Q: What does r2SCAN+U+rVV10 give for CsMoTcO<sub>7</sub> (cesium molybdenum technetium oxide) in Pnnm?
A: The formation enthalpy is -1.87 eV/atom.

Task: estimate the r2SCAN+rVV10 result for Nb<sub>10</sub>S<sub>18</sub>F<sub>3</sub> in P3m1.
Answer: formation enthalpy -1.44 eV/atom

Task: estimate the r2SCAN result for Sc<sub>7</sub>ZrN<sub>8</sub> (scandium zirconium nitride) in Fm-3m.
Answer: formation enthalpy -2.18 eV/atom

Task: estimate the r2SCAN+rVV10 result for gold (Au) in Pm-3n.
Answer: formation enthalpy 0.14 eV/atom

Task: estimate the r2SCAN result for Hf<sub>3</sub>Si<sub>4</sub>SbTe in Cmcm.
Answer: formation enthalpy -0.59 eV/atom

Q: What does optB86b-vdW give for NaLiTe (sodium lithium telluride) in Pnma?
A: The formation enthalpy is -1.03 eV/atom.

Task: estimate the r2SCAN result for ErPdCu4 in F-43m.
Answer: formation enthalpy -0.39 eV/atom

Experiment gives GeO2 (P3121) a formation enthalpy of -537.6 kJ/mol (hexagonal).
Q: What does r2SCAN give for hexagonal germanium dioxide?
A: The formation enthalpy is -1.74 eV/atom.

Task: estimate the HSEsol result for AgTi<sub>3</sub>Se<sub>6</sub> (silver titanium selenide) in P-31m.
Answer: formation enthalpy -1.14 eV/atom

Q: What does r2SCAN give for MgAl<sub>4</sub>As<sub>4</sub>S in R3m?
A: The formation enthalpy is -0.81 eV/atom.

Q: What does r2SCAN+rVV10 give for (H<sub>3</sub>O)HgF<sub>3</sub> in R-3?
A: The formation enthalpy is -1.44 eV/atom.

Task: estimate the r2SCAN+rVV10 result for Ga<sub>3</sub>Al<sub>5</sub>Sb<sub>8</sub> (gallium aluminum antimonide) in P-4.
Answer: formation enthalpy -0.22 eV/atom

Task: estimate the PBEsol result for Hf11Ti35VSi in Pm.
Answer: formation enthalpy 0.01 eV/atom

Q: What does r2SCAN give for CaPrGe3 in Cmcm?
A: The formation enthalpy is -0.70 eV/atom.

Task: estimate the HSE06 result for Ge<sub>18</sub>AsN<sub>23</sub> in Pm.
Answer: formation enthalpy -0.03 eV/atom

Task: estimate the r2SCAN+rVV10 result for Pt<sub>3</sub>Se<sub>2</sub>S<sub>4</sub> in P3m1.
Answer: formation enthalpy -0.43 eV/atom